{"compound": "H interstitial in amorphous InGaZnO₄ (cooling rate 270 K/ps)", "system": "E_F at the CBM, referenced to ½H₂", "method": "HSE06", "remark": "a learned potential made the glass; not checked against measurements", "site-to-site standard deviation of the formation energy in charge state +1 [eV]": 0.24, "std. dev. of ΔE_f among defect sites (charge state -1, only hydride sites kept at -1) [eV]": 0.35}